Calculated properties

Calculations on CoNi3Si8 (space group C2/m) (+1% biaxial strain in the (100) plane) with GFN1-xTB (tight binding) yield a mean atomic volume of 14.7 Å³/atom. Calculations on ScSbSe₃ (space group Pnma, #62) with PET-OMat-S+D3(BJ) (machine-learned potential) yield a Hill shear modulus of 27.25 GPa, a polycrystalline Young's modulus (Hill) of 69.60 GPa and an isotropic Poisson ratio (VRH) of 0.277. Calculations on Li₃Ag₃Sn₂ (space group Pmm2, #25) (-1% biaxial strain in the (001) plane) with PBE yield a mean atomic volume of 18.2 Å³/atom. Calculations on AlNbO₄ (space group P4̄m2, #115) (at 5 GPa) with PBEsol (remark: doubtful) yield a me* of 0.68 m_0. With MACE-MPA-0 (machine-learned potential), we obtain for Zr₄S₂Se₃Te₃ (space group P3m1, #156) (remark: doubtful: it includes the strain energy of another functional's geometry) a ΔHf of -1.10 eV/atom. Calculations on Ca₂ZrHfO₆ (space group Fm3̄m, #225) (on the lattice of Sr2ZrHfO6) with PBE yield a me* of 0.52 m_0. With r²SCAN+D3(BJ), we obtain for HfNbCN (space group C2, #5) a ΔHf of -1.31 eV/atom. With PET-MAD-S 1.6+D3(BJ) (machine-learned potential), we obtain for HgZn5Te6 (space group Cm) (-1% biaxial strain in the (100) plane) a strain energy of 1.894 meV/atom and a mean in-plane stress σ∥ (positive = tensile) of -1.025 GPa. Calculations on AgAuCuBi (space group P3m1, #156) (on the lattice of AgAuCuSn) with LDA yield a DOS within ~0.2 eV of EF of 0.318 states/eV per atom. With HSE06@PBE, we obtain for Al₂Si₂O₇ (space group C2/c, #15) a calculated band gap of 7.09 eV. Calculations on InAlN₂ (space group Cm, #8) (+0.8% biaxial strain in the (001) plane) with MACE-MPA-0 (machine-learned potential) yield a mean atomic volume of 13.2 Å³/atom. Calculations on ScBO₃ (space group R3̄c, #167) (on the lattice of AlBO3) with PBE yield a me* of 1.09 m_0. With PBE, we obtain for WVO₄ (space group I4̄m2, #119) (started as F222) a calculated band gap of 0.00 eV. Calculations on PtNi3Ge2Si2 (space group Pm) with SevenNet-l3i5 (machine-learned potential) yield a lowest optical phonon frequency at Γ (imaginary shown as negative) of 83.99 cm^-1. With PBEsol, we obtain for CoFeN₂ (space group P4̄m2, #115) (+0.8% biaxial strain in the (001) plane) (remark: without LO-TO splitting) a highest optical phonon frequency at Γ of 674 cm^-1. With MACE-MPA-0 (machine-learned potential), we obtain for Li₂AgSn (space group F4̄3m, #216) a ΔHf of -0.38 eV/atom.